First-principles data

r²SCAN+rVV10 gives the reaction OH* + BuSH → SBu* + H2O (BuSH = butanethiol) on O-terminated TiN(111) with 1 ML O on the sites of the next N layer and H on 1/3 of the O atoms (0.93 nm² of surface per supercell) a d_Ti-S (new bond, product state) of 2.43 angstrom.